First-principles data

Formula, Symmetry, Case, Functional, Remark, Conduction-band effective mass [m0], measured
Mg3Cd2Zn3O8, P3m1, -1.5% uniaxial strain along [1-100], DFT (PBE), -, 0.19, -
Mg₆SnZnSe₈, "C2/m, monoclinic", under biaxial strain of -3% in the (001) plane, GLLB-SC, -, 0.33, -
Sr₃HfTi₂O₉, "P4/mmm, tetragonal", uniaxial strain ε = +2.4% along [001], DFT (PBE), -, 0.62, -
LiLa₄AuO₈, "Cmmm, orthorhombic", -, DFT (PBEsol), -, 1.25, -
ordered Sr₀.₅Ca₀.₅O, "P6̄m2, hexagonal", -, WC, -, 0.76, -
cubic potassium cadmium fluoride, "Pm3̄m, cubic", at a pressure of 3 GPa, GLLB-SC, -, 0.53, -
ordered W₀.₇₅Mo₀.₂₅O₃, "P4/mmm, tetragonal", -, DFT (PBEsol), doubtful: the gap is so narrow that the bands may be inverted, 0.21, -
PZO, "Pnma, orthorhombic", uniaxial strain ε = +3% along [010], DFT (PBEsol), -, 0.40, -
PbHgS₂, "P4̄m2, tetragonal", -, DFT (PBEsol), -, 0.26, -
cesium calcium hydride, "Pm3̄m, cubic", -, DFT-LDA, -, 0.42, -
ordered Mg₀.₅Cd₀.₅SnO₃, "R3, rhombohedral", uniaxial strain ε = +4.5% along [0001], DFT (PBE), -, 0.22, -
LaYTa₂O₈, "P2, monoclinic", -, DFT (PBE), -, 1.80, -
MgGeO₂, "P4mm, tetragonal", -, rev-vdW-DF2, -, 0.61, -
Bi2S3, -, sheet, DFT (PBEsol), -, 0.25, -
ordered In₀.₂₅Ga₀.₂₅Al₀.₅N, "P4̄2m, tetragonal", -, WC, -, 0.21, -
ordered GaP₀.₇₅As₀.₂₅, "Cm, monoclinic", uniaxial strain ε = +1.5% along [010], DFT (PBEsol), -, 0.08, -
InGaZnO4, R3m, -2.4% uniaxial strain along [0001], BLYP, -, 0.17, unstrained InGaZnO4 (amorphous): electron mass = 0.34 m_e
La₂YCu₃O₆, "C2/m, monoclinic", -, DFT-LDA, doubtful, 0.73, -
YLuAl₂O₆, "P3̄m1, trigonal", -, DFT-LDA, -, 0.40, -
ordered Hf₀.₅Ti₀.₅S₂, "P4̄m2, tetragonal", -, DFT (PBE), doubtful: the gap is so narrow that the bands may be inverted, 0.14, -
W4S5Se3, Pm, -, GFN1-xTB (tight binding), -, 0.59, -
Sn₃SrNb₂O₉, "P3̄m1, trigonal", -, BLYP, doubtful, 0.55, -
rhombohedral lithium niobate, "R3c, rhombohedral", uniaxial strain ε = -1% along [11̄00], DFT (PBEsol), doubtful, 1.42, -
ordered Hf₀.₅Zr₀.₅O₂, "Pc, monoclinic", -, GLLB-SC, -, 1.60, -
Rb₂PbO₃, "Cmcm, orthorhombic", -, DFT (PBE), -, 0.46, -
WCrO₆, "P2₁/m, monoclinic", under biaxial strain of +2% in the (001) plane, rev-vdW-DF2, -, 1.39, -
antifluorite rubidium sulfide, -, -, DFT (PBEsol), -, 0.34, -
HfSnSi₂O₈, "I4̄m2, tetragonal", -, DFT (r2SCAN), -, 0.45, -
Ga₂Al₅As₇, "C2, monoclinic", under biaxial strain of +3% in the (100) plane, DFT (PBE), -, 0.08, -
TaNbO₅, "P2/m, monoclinic", -, DFT (PBE), doubtful, 0.42, -
Ba₃In₂O₅F₂, "I4/mmm, tetragonal", -, DFT-LDA, -, 0.32, -
ordered W₀.₅Mo₀.₅S₂, "R3m, rhombohedral", under biaxial strain of +1.2% in the (0001) plane, GFN1-xTB (tight binding), -, 0.81, -